DFT results

| Crystal | Symmetry | System | Theory | Remark | Isotropic ²⁷Al HFCC [MHz] | ²⁷Al dipolar hyperfine coupling b (A_∥ = a_iso + 2b) [MHz] |
|---|---|---|---|---|---|---|
| sapphire (Al2O3) | - | C_Al–N_O pair, charge -1, spin 1/2, about C1 symmetry, nucleus: Al with 5 O at 1.76 to 2.08 Å and 1 N at 1.99 Å, 2.96 Å from the atom with the most spin | PBEsol on HSE06 geometries | this charge is never the stable one; the isotropic part lacks core polarization | 79.0 | 3.93 |
| wurtzite AlN | P63mc | Al_N center, charge +3, spin 1/2, about C1 symmetry, nucleus: Al with 3 N at 1.83 to 1.87 Å and 1 Al at 2.54 Å, 2.54 Å from the atom with the most spin | hybrid DFT (HSE06) | this charge is never the stable one; the isotropic part lacks core polarization | 100 | 12.0 |